LiMn₂FeF₈ [P1̄], start: HSE06 / spin-polarised G₀W₀@HSE06 / separation between the conduction band edge and the lowest unoccupied d level in G₀W₀ starting from HSE06: 0.00 eV
Co3F8 [C2/m], start: HSE06 / spin-polarised G₀W₀@HSE06 / separation between the conduction band edge and the lowest unoccupied d level in G₀W₀ starting from HSE06: 0.00 eV
MnV₃O₆ [P1], start: HSE06 / spin-polarised G₀W₀@HSE06 / separation between the conduction band edge and the lowest unoccupied d level in G₀W₀ starting from HSE06: 0.00 eV
CrF₂ [Immm], start: HSE06 / spin-polarised G₀W₀@HSE06 / separation between the conduction band edge and the lowest unoccupied d level in G₀W₀ starting from HSE06: 0.89 eV
cubic perovskite CsMnF₃ / spin-polarised G₀W₀@HSE06 / separation between the conduction band edge and the lowest unoccupied d level in G₀W₀ starting from HSE06: 1.99 eV
FeVF₆ [R3̄], start: HSE06 / spin-polarised G₀W₀@HSE06 / separation between the conduction band edge and the lowest unoccupied d level in G₀W₀ starting from HSE06: 0.00 eV
hollandite-type MnO₂ / spin-polarised G₀W₀@HSE06 / separation between the conduction band edge and the lowest unoccupied d level in G₀W₀ starting from HSE06: 0.00 eV
FeAuF₆ [R3̄], start: HSE06 / spin-polarised G₀W₀@HSE06 / separation between the conduction band edge and the lowest unoccupied d level in G₀W₀ starting from HSE06: 0.00 eV
RbCoO₂ [I4̄2d], start: HSE06 / spin-polarised G₀W₀@HSE06 / separation between the conduction band edge and the lowest unoccupied d level in G₀W₀ starting from HSE06: 0.00 eV
1T-Li₂MnO₂ / spin-polarised G₀W₀@HSE06 / separation between the conduction band edge and the lowest unoccupied d level in G₀W₀ starting from HSE06: 1.29 eV
Fe₃TaO₆ [P1], start: HSE06 / spin-polarised G₀W₀@HSE06 / separation between the conduction band edge and the lowest unoccupied d level in G₀W₀ starting from HSE06: 0.00 eV
NiMnO2 [R-3m], start: HSE06 / spin-polarised G₀W₀@HSE06 / separation between the conduction band edge and the lowest unoccupied d level in G₀W₀ starting from HSE06: 0.64 eV